Computed values

At the PBEsol ΔSCF on r2SCAN+rVV10 geometries level, a Hf atom (in ClHHfO; bonded to O and Cl, and to 2 O of the surface) of the adsorbed product of the step (O)2HfCl2* + H2O → (O)2HfCl(OH)* + HCl (earlier: HfCl4 binds at O-H and loses Cl as HCl, then the grafted group loses Cl as HCl to another O-H) on hydroxylated (-111) face of monoclinic-phase HfO2 bearing 2.3 terminal and 2.3 bridging OH groups per square nanometer (0.76 nm⁻² coverage) (remark: not checked against measurements; the product may have lower forms; less sure for a transition metal in a compound) shows a ΔEB(Hf 4f7/2) relative to Hf bound to 4 Cl in HfCl4(g) of -2.48 eV.